- Co2ZrSr (space group P4/mmm): HSE06 magnetic moment 0.54 μB per atom
- GaGd3C (space group Pm-3m): WC magnetic moment 4.26 μB per atom
- Ca2VO3 (space group Immm): HSE06 magnetic moment 0.00 μB per atom
- FeIr3 (space group P4/mmm), +2.25% biaxial strain in the (001) plane: LDA magnetic moment 0.00 μB per atom